Computed values

Calculations on SrMgSbBr (R-3m) with r2SCAN+rVV10 yield a shear modulus G of 16 GPa and an elastic modulus (E) of 41 GPa.

When GeS2 (amorphous) is measured, the shear modulus is 8.9 GPa and the Young's modulus is 20 GPa. With r2SCAN+rVV10, we obtain for GeS2 (I-4) a shear modulus G of 7 GPa and an elastic modulus (E) of 17 GPa.

Calculations on LiCuO2 (R-3m) with r2SCAN+U+rVV10 yield a shear modulus G of 85 GPa and an elastic modulus (E) of 211 GPa.

With DFT (r2SCAN), we obtain for YBiO3 (Pnma) a shear modulus G of 58 GPa and an elastic modulus (E) of 149 GPa.

Calculations on Rb2CoTe3O12 (C2/m) with r2SCAN+U yield a shear modulus G of 29 GPa and an elastic modulus (E) of 74 GPa.

Calculations on ScPt4Al (Cmcm) with DFT (r2SCAN) yield a shear modulus G of 70 GPa and an elastic modulus (E) of 189 GPa.

With DFT (r2SCAN), we obtain for Ca6Sc4Mg19 (F-43m) a shear modulus G of 17 GPa and an elastic modulus (E) of 44 GPa.

Calculations on BaCo2B2 (I4/mmm) with DFT (r2SCAN) yield a shear modulus G of 61 GPa and an elastic modulus (E) of 152 GPa.

Calculations on Ca2CO4 (Pnma) with DFT (r2SCAN) yield a shear modulus G of 57 GPa and an elastic modulus (E) of 148 GPa.

With DFT (r2SCAN), we obtain for GdFeO3-type SmTiO3 a shear modulus G of 78 GPa and an elastic modulus (E) of 207 GPa.

With DFT (r2SCAN), we obtain for Cs6Ga13Ge13As8 (F-43m) a shear modulus G of 43 GPa and an elastic modulus (E) of 101 GPa.

Calculations on AgCo2O4 (P2/m) with DFT (r2SCAN) yield a shear modulus G of 34 GPa and an elastic modulus (E) of 92 GPa.